Task: estimate the transition-state theory on optB88-vdW//r2SCAN+rVV10 result for the reaction NMe3 → C3H8N* + H* (by C-H scission, with the H going to the surface's N; NMe3 = trimethylamine) on bare TiN(100) (1.16 nm² cell, gas at 10 Pa) (remark: r2SCAN+rVV10 missed its lab check on sticking probabilities; the product can fall back, so it assumes a further step that takes 1 s; with estimated vibrations).
Answer: log10 of net reaction events per site per second at 150 °C, disregarding competing reactions -17.5, log10 of net reaction events per site per second at 250 °C, disregarding competing reactions -16.6, log10 of net reaction events per site per second at 350 °C, disregarding competing reactions -16.0 and log10 of net reaction events per site per second at 450 °C, disregarding competing reactions -15.6

Task: estimate the transition-state theory on ωB97M-V//r2SCAN+rVV10 result for the reaction O-H* + SiH3(NSi2H6) → O-SiH3* + disilazane on methylated a-SiO2 (SiOCH model) with 2.8 Si-CH3 and 1.4 OH per nm² (1.45 nm² cell, gas at 10 Pa) (remark: r2SCAN+rVV10 missed its lab check on sticking probabilities; one patch of a glass that a learned potential made; the slab may have a lower form).
Answer: log10 of net reaction events per site per second at 150 °C, disregarding competing reactions -7.0, log10 of net reaction events per site per second at 250 °C, disregarding competing reactions -5.9, log10 of net reaction events per site per second at 350 °C, disregarding competing reactions -5.1 and log10 of net reaction events per site per second at 450 °C, disregarding competing reactions -4.6

Task: estimate the transition-state theory on HSE06-D3(BJ)//r2SCAN+rVV10 result for the reaction [C6H6N]* + WF6 → F* + [C6H6N]WF5 at a full inhibitor layer of aniline (bound by aniline + OH* → C6H6N* + H2O; 4.5 per nm²), less one molecule per cell, on amorphous Al2O3 surface with an OH density of 7.2 nm⁻² (1.11 nm² cell, gas at 10 Pa) (remark: not checked against measurements; from a constrained structure, not a true saddle; one patch of a glass that a learned potential made; the slab has a lower form; with estimated vibrations).
Answer: log10 of net reaction events per site per second at 250 °C, disregarding competing reactions -9.9, log10 of net reaction events per site per second at 400 °C, disregarding competing reactions -7.9 and log10 of net reaction events per site per second at 550 °C, disregarding competing reactions -6.5

Q: What does transition-state theory on r2SCAN+rVV10 give for the reaction Hf(NMe2)4 → C8H23HfN4* + H* (by C-H scission; Hf(NMe2)4 = tetrakis(dimethylamido)hafnium) at a full inhibitor layer of hexafluoroacetylacetone (enol) (bound by Hhfac → C5HO2F6* + ½ H2; 2.7 per nm²) on bare (111) face of copper (1.48 nm² cell, gas at 10 Pa) (remark: not checked against measurements; assumes that the H is carried off; the inhibitors move aside, over an unknown barrier; with estimated vibrations)?
A: The log10 of net reaction events per site per second at 150 °C, disregarding competing reactions is -8.4, the log10 of net reaction events per site per second at 250 °C, disregarding competing reactions is -7.8 and the log10 of net reaction events per site per second at 350 °C, disregarding competing reactions is -7.4.